Calculated properties

crystal; space group; theory; remark; enthalpy of mixing ΔH_mix from the Imm2 end members Ga4AlP4Sb and Ga4AlN4Sb [meV per atom]
monoclinic Ga4AlPN3Sb; No. 8; DFT-LDA; doubtful: it includes the strain energy of another functional's geometry; 87.44